GaAlBAs3(010) surface (space group #8), t_film = 3.8 Å by WC → calculated VBM–CBM gap 1.7 eV